Within DD-RSH-CAM, an As atom occupying a N lattice site in tungsten dinitride (Fd-3m) (1 of 16 replaced) is found to have a computed widest band gap in the vicinity of the Fermi level of 0.444 eV and a computed energy gap between occupied and unoccupied states of 0.444 eV.
Within DD-r2SCANH, BeGeNa2Se4 (I-4) is found to have a computed widest band gap in the vicinity of the Fermi level of 3.536 eV and a computed energy gap between occupied and unoccupied states of 3.536 eV.
As measured, undoped CuGeS7Y3 (hexagonal, P63) has a band gap of 2.12 eV (approximate value). Within HISS, an As atom occupying a S lattice site (site 3 of 3) in CuGeS7Y3 (P63) (1 of 14 replaced) is found to have a computed widest band gap in the vicinity of the Fermi level of 1.413 eV, a computed energy gap between occupied and unoccupied states of 1.018 eV, a net spin magnetisation per cell of 1 μ_B and a largest on-site spin moment of 0.313 μ_B.
CaPS3 (P21/c) was studied in DFT-HSE06, where its computed widest band gap in the vicinity of the Fermi level equals 4.295 eV and its computed energy gap between occupied and unoccupied states equals 4.295 eV.
Within HSE06+D3(BJ), S8TiVZr2 (P-3m1) is found to have a computed widest band gap in the vicinity of the Fermi level of 0.202 eV, a computed energy gap between occupied and unoccupied states of 0.202 eV and a largest on-site spin moment of 1.362 μ_B.
Within r2SCAN+rVV10, an In atom occupying a Pb lattice site (site 2 of 3) in MgPb3S5Sn (Cm) (1 of 9 replaced) is found to have a computed widest band gap in the vicinity of the Fermi level of 0.250 eV and a computed energy gap between occupied and unoccupied states of 0.000 eV.
Experiment gives HfO2 (monoclinic, P21/c) a band gap of 5.7 eV. t-hafnium dioxide was studied in vdW-DF-cx, where its computed widest band gap in the vicinity of the Fermi level equals 4.598 eV and its computed energy gap between occupied and unoccupied states equals 4.598 eV.
Within SCAN0, a neutral native F interstitial in potassium tetrafluorobromate(III) (I4/mcm) (cell size N_atoms = 24) is found to have a computed widest band gap in the vicinity of the Fermi level of 4.032 eV, a computed energy gap between occupied and unoccupied states of 2.013 eV, a net spin magnetisation per cell of 1 μ_B and a largest on-site spin moment of 0.677 μ_B.
Experimentally, Bi2O3 (P21/c) has a band gap of 2.8 eV (approximate). HP-Bi2O3 (P31c) was studied in r2SCAN+D3(BJ)-ATM, where its computed widest band gap in the vicinity of the Fermi level equals 2.089 eV and its computed energy gap between occupied and unoccupied states equals 2.089 eV.
Within HSE06+D3(BJ), Al substituting for Ga (site 2 of 2) in GaSH (P1) (1 in 8) is found to have a computed widest band gap in the vicinity of the Fermi level of 3.024 eV and a computed energy gap between occupied and unoccupied states of 3.024 eV.
A Hf atom occupying a vanadium lattice site in Co5Sb5V4 (I-4) (1 of 8 replaced) was studied in DFT-HSE06, where its computed widest band gap in the vicinity of the Fermi level equals 1.211 eV and its computed energy gap between occupied and unoccupied states equals 0.000 eV.
Br6In2Pb (R3) was studied in DFT (LDA), where its computed widest band gap in the vicinity of the Fermi level equals 1.827 eV and its computed energy gap between occupied and unoccupied states equals 1.827 eV.